Calculated properties

rSCAN gives the (100) face of β-BaCu2S2 (t_film = 5.8 Å) (remark: doubtful: it includes the strain energy of another functional's geometry) a surface energy of 0.87 J/m2.

LDA gives the (001) face of face-centered cubic Ir (t_film = 17.3 Å) (remark: doubtful: it includes the strain energy of another functional's geometry) a surface energy of 3.93 J/m2.

PBE predicts that the (010) surface of NiSb2 (space group Pnnm) (6.4 Å film) has a surface energy of 0.84 J/m2.

r2SCAN predicts that the (11-20) face of rhombohedral SeSn2Te (space group R-3m) (t_film = 10.8 Å) (remark: doubtful: it includes the strain energy of another functional's geometry) has a surface energy of 0.36 J/m2.

PET-OMat-S (machine-learned potential) gives the (100) face of orthorhombic AgAu2CuSn2 (space group Immm) (t_film = 4.0 Å) a surface energy of 0.62 J/m2.

r2SCAN predicts that the (11-20) face of CoO2Pd delafossite (t_film = 5.6 Å) (remark: doubtful: it includes the strain energy of another functional's geometry) has a surface energy of 1.89 J/m2.

PBE gives the (100) face of monoclinic CoGePdSi (space group P21) (t_film = 4.7 Å) (remark: doubtful: it includes the strain energy of another functional's geometry) a surface energy of 0.95 J/m2.

MACE-MPA-0+D3(BJ) (machine-learned potential) predicts that the (10-10) face of trigonal Al3AsIn3P3Sb2 (space group P31m) (t_film = 18.9 Å) has a surface energy of 0.41 J/m2.

EAM (force field) gives the (110) face of tetragonal FeNi2 (space group I4/mmm) (t_film = 8.9 Å) a surface energy of 1.76 J/m2.

PBEsol gives the (110) face of tetragonal AgAl2NiRu (space group I4mm) (t_film = 4.2 Å) a surface energy of 1.95 J/m2.

PBE+U predicts that the (010) face of orthorhombic O2V (space group Pnma) (t_film = 5.7 Å) (remark: doubtful: it includes the strain energy of another functional's geometry) has a surface energy of 0.36 J/m2.

In experiments on Nb (Im-3m), the mean surface energy is 2.1 J/m² (high temperature, printed temperature unit doubtful). WC predicts that the (110) surface of Nb (space group Im-3m) (14.0 Å film) (remark: doubtful: it includes the strain energy of another functional's geometry) has a surface energy of 2.36 J/m2.

PET-OMat-S (machine-learned potential) gives the (0001) surface of D019 WCo3 (space group P63/mmc) (4.0 Å film) a surface energy of 2.54 J/m2.

r2SCAN predicts that the (001) face of C54 Si2Ti (t_film = 4.3 Å) has a surface energy of 1.91 J/m2.

MACE-MPA-0 (machine-learned potential) gives the (11-20) surface of Be3CdS2Te2 (space group R3m) (5.9 Å film) a surface energy of 0.28 J/m2.

PBE predicts that the (10-10) face of trigonal CdSn2Te3 (space group P-3m1) (t_film = 15.5 Å) has a surface energy of 0.23 J/m2.

PBEsol gives the (110) face of rutile GeO2 (t_film = 12.5 Å) a surface energy of 1.01 J/m2.

As measured, Mo (Im-3m) has a mean surface energy of 2.6 J/m². r2SCAN gives the (110) face of cubic Mo (space group Im-3m) (t_film = 20.1 Å) (remark: doubtful: it includes the strain energy of another functional's geometry) a surface energy of 3.11 J/m2.

PBEsol predicts that the (100) surface of TiNiSi2 (space group Pmmn) (7.7 Å film) has a surface energy of 1.51 J/m2.

RPBE predicts that the (11-20) face of trigonal AlInN4Y2 (space group P3m1) (t_film = 9.0 Å) (remark: doubtful: it includes the strain energy of another functional's geometry) has a surface energy of 0.81 J/m2.

PBE predicts that the (010) surface of Cs2Rb (space group Fmmm) (18.9 Å film) (remark: doubtful: it includes the strain energy of another functional's geometry) has a surface energy of 0.07 J/m2.

PBE predicts that the (110) face of tetragonal Al2CoPt (space group P4/mmm) (t_film = 6.4 Å) has a surface energy of 1.43 J/m2.

PBE predicts that the (110) face of monoclinic MoNW (space group P2/m) (t_film = 9.9 Å) has a surface energy of 2.26 J/m2.

PBEsol gives the (11-20) face of WC-type NNb (space group P-6m2) (t_film = 8.8 Å) a surface energy of 3.22 J/m2.

PBEsol gives the (010) face of monoclinic HfSi2Ti (space group P21/m) (t_film = 5.5 Å) a surface energy of 2.10 J/m2.

PBEsol predicts that the (110) face of fluorite-type NiSi2 (t_film = 9.5 Å) has a surface energy of 1.37 J/m2.

PBE gives the (110) face of B1 BaTe (t_film = 14.7 Å) (remark: doubtful: it includes the strain energy of another functional's geometry) a surface energy of 0.57 J/m2.

PET-OMAD-S (machine-learned potential) gives the (010) face of orthorhombic C2HfTi (space group Pmmn) (t_film = 6.8 Å) a surface energy of 1.90 J/m2.

LDA gives the (110) face of orthorhombic AlB2Re2 (space group Cmmm) (t_film = 5.8 Å) a surface energy of 3.23 J/m2.

r2SCAN gives the (110) face of cubic STh (space group Fm-3m) (t_film = 10.0 Å) a surface energy of 1.32 J/m2.

PBEsol gives the (11-20) face of hexagonal Cu2La (space group P6/mmm) (t_film = 10.7 Å) a surface energy of 1.33 J/m2.

PBEsol predicts that the (11-20) face of rhombohedral CGePb2 (space group R3m) (t_film = 4.1 Å) (remark: doubtful: it includes the strain energy of another functional's geometry) has a surface energy of 0.46 J/m2.